Simulation summary

Crystal & Space group & System & Method & Work function [eV] \\
\hline
magnesium titanium rhodium boride (Mg$_{2}$TiRh$_{5}$B$_{2}$) & P4/mbm & (110) surface, terminated by 2 Rh over Mg$_{2}$Rh$_{2}$B$_{2}$ & r²SCAN & 4.04 \\
CsCl-type YIn & - & (100) surface, terminated by In over Y & r²SCAN & 3.96 \\
intermetallic Ca$_{2}$ScHfBi$_{4}$ & P2/m & (10$\bar{1}$) surface, terminated by Bi over CaHf & r2SCAN+rVV10 & 4.54 \\
calcium silver nitride (Ca$_{6}$Ag$_{16}$N) & Im$\bar{3}$m & (110) surface, terminated by half a plane of Ag over 4 Ag & r²SCAN & 3.89 \\